Simulation summary

| crystal | space group | system | functional | density of states N(E) averaged over approximately EF ± 0.4 eV [states/eV per atom] | DOS spin polarization near EF [%] | total spin moment ms of the cell [μB] | highest spin moment of any atom [μB] |
|---|---|---|---|---|---|---|---|
| intermetallic TiCrIr₆ | P4/mmm | Pt_{Ir} (site 2 of 2), substituted fraction x = 1/24 | r2SCAN | 0.732 | 27.96 | 4.952 | 2.288 |